| Formula | Space group | Case | Functional | Remark | Result | lab value |
|---|---|---|---|---|---|---|
| Fe5CoNi2 | Cmm2, orthorhombic | (010) facet, film 9.6 angstroms in thickness | vdW-DF-cx | - | vacuum work function 4.69 eV | - |
| TiSi | Cmmm, orthorhombic | (010) facet, film 6.3 angstroms in thickness | PBE | - | density of states N(E) averaged over approximately EF ± 0.2 eV 0.757 states/eV per atom | - |
| trirutile-type MgTa2O6 | - | (001) facet, film 13.8 angstroms in thickness | PBEsol | - | electron affinity 4.81 eV | - |
| Li2SnN2 | P-3m1, trigonal | (10-11) facet, film 5.0 angstroms in thickness | PBEsol | - | electron affinity 2.04 eV | - |
| Hf3ZrS5Se3 | Pm, monoclinic | 2D form, layer count 2 | rev-vdW-DF2 | doubtful | valence band maximum below the vacuum level 6.11 eV | - |
| CdO | F-43m | (110) surface, 14.2 Å film | LDA | - | E_surf 0.98 J m⁻² | CdO (Fm-3m): mean surface energy = 0.5 J/m² (rough surface enthalpy from heat of dissolution of powder, heat of solution calorimetry) |
| CuSn4AuBi4 | C2, monoclinic | (100) facet, film 9.9 angstroms in thickness | PBE+D3(BJ) | - | density of states N(E) averaged over approximately EF ± 0.2 eV 0.384 states/eV per atom | - |
| Y4Sb2S3 | P-6m2, hexagonal | antimony-site germanium (Ge_Sb) (site 1 of 2), 16.7% Ge doping | PBEsol | doubtful | total magnetization of the cell 0.258 μB; largest atomic spin magnetic moment 0.051 μB | - |
| hcp Cu | - | (0001) facet, film 10.3 angstroms in thickness | PBE | - | vacuum work function 4.75 eV | Cu (fcc, Fm-3m): work function = 4.4 eV (polycrystal) |
| Cd3Zn2Te5 | Imm2 | - | PBE | - | formation energy -0.45 eV/atom | - |
| PdNi4 | R-3m, rhombohedral | (10-11) facet, film 4.5 angstroms in thickness | PBE | - | magnetic moment 0.67 μB per atom | - |
| HgZnS2 | R3m | (11-20) surface, 5.9 Å film | MACE-MPA-0+D3(BJ) (machine-learned potential) | - | E_surf 0.48 J m⁻² | - |
| Al3As2Sb | Imm2 | - | PBEsol | - | cell volume per atom 24.9 A^3/atom | - |
| Cu3Au-type MnNi3 | - | (111) facet, film 8.1 angstroms in thickness | PBEsol | - | E_surf 2.39 J m⁻² | - |
| NiAs-type CrSb | P63/mmc | - | PBE | - | magnetic moment 1.39 μB per atom | - |
| In3Sn | Cm, monoclinic | - | PBEsol | - | density of states N(E) averaged over approximately EF ± 0.2 eV 0.330 states/eV per atom | - |